First-principles data

bare α-quartz SiO2(0001), closed by siloxane bridges, band of the rock of CH3 bonded to N (mixed with the antisymmetric deformation of CH3 bonded to N; the highest in wavenumber of 4 such; one mode per cell) at the reacting site after the step SiMe3(NMe2) → SiMe3* + NMe2*, simulation cell of 1.4 nm² / PBEsol (remark: not checked against measurements; the product may have lower forms; rough, from few k-points) / IR intensity per cell summed over both in-plane directions: 16 km/mol